DFT results

## La6Te3SeS2 in C2/m, (010) surface, 6.4 Å film
GGA-PBEsol results
computed energy band gap: 0.0 eV

## GaSeTe in P1, #1
mBEEF results
computed energy band gap: 1.1 eV

## CsMgTlCl6 in P312, (11-20) surface, 6.6 Å film
HSE results
computed energy band gap: 3.3 eV

## Ga5BAs6 in Pm, #6
GGA-PBEsol results
computed energy band gap: 0.3 eV

## SrSeO3 in P21/m
HSE results
computed energy band gap: 5.2 eV

## (110) Sc4TiIr5 surface in P4/mmm, #123, 8.7 Å film
HSEsol results
computed energy band gap: 0.0 eV

## InAl2B2As5 in R3m, (11-20) surface, 5.7 Å film
HISS results
computed energy band gap: 0.9 eV

## (001) BaPdSn surface in P213, #198, 10.6 Å film
HSE results
computed energy band gap: 0.0 eV

## (001) YAgSSe surface in P21, #4, 13.0 Å film
N12-SX results
computed energy band gap: 2.5 eV

## Y4PdNi in C2/c, (001) surface, 10.2 Å film
HSE results
computed energy band gap: 0.0 eV

## MgBiO3 in R-3, #148
MS0 results
computed energy band gap: 1.2 eV

## SrV2O6 in C2/m, #12
GW (G0W0 from HSE06) results
computed energy band gap: 4.5 eV